DFT results

## Hf-Ir-Au-Al compound Hf3IrAu2Al3 in P-62m, No. 189, (10-10) slab, 5.8 Å film
hybrid DFT (HSE06) results
WF: 3.5 eV

## Fe-Pd compound Fe3Pd5 in P4/mmm, No. 123
OFR2 results
density of electronic states g(E) within roughly 0.4 eV on either side of the Fermi level: 0.718 states/eV per atom
spin polarisation in the vicinity of the Fermi level: -53.79 %
maximum local spin moment: 3.086 μ_B

## Ta-Co compound TaCo in Cmcm, No. 63, (110) slab, 12.7 Å film
PET-OMAD-S (machine-learned potential) results
surface energy σ: 2.6 J/m²

## Se2TeZn3 in Cc, No. 9
Stillinger-Weber (force field) results
bulk modulus B0: 74 GPa